Calculated properties

| Formula | System | Theory | Remark | E_c,int from the path's maximum slope, forward direction [MV/cm] | E_c,int from the path's maximum slope, backward direction [MV/cm] |
|---|---|---|---|---|---|
| ZrO2:(Y,Cl) in the polar Pca2₁ phase, 6.25% cation-site Y and 3.12% anion-site Cl | 0 GPa, one Zr30Y2O62Cl2 quasirandom supercell, spatially uniform +P to −P switching, cross-plane oxygen motion through Pbcm | r²SCAN+rVV10 | this method missed its lab check; real films switch at far lower fields | 12.0 | 11.8 |
| Gd-doped polar orthorhombic Hf0.75Zr0.25O2 (Pca2₁) with Gd on 6.25% of cation sites and charge-compensating vacancies on 1.56% of O sites | at zero stress, one Hf23Zr7Gd2O63 SQS realization, spatially uniform switching, roles of polar and spacer layers exchanged | r²SCAN+rVV10 | this method missed its lab check; real films switch at far lower fields | 12.2 | 9.3 |
| wurtzite AlN with Be on 12.5% of the cation sites and Zr on 12.5% of the cation sites | stress-free, one quasi-random Al36Be6Zr6N48 cell, uniform polarization reversal through the layered hexagonal structure | r2SCAN | the same calculation in r2SCAN+rVV10 missed its lab check; real films switch at far lower fields | 21.7 | 22.2 |
| boron- and yttrium-codoped wurtzite AlN, with 8.33% and 8.33% of cation sites occupied, respectively | zero pressure, single Al40B4Y4N48 SQS realization, uniform (no nucleation or domain walls) switching through the layered hexagonal structure | PBEsol | the same calculation in r2SCAN+rVV10 missed its lab check; real films switch at far lower fields | 26.0 | 29.0 |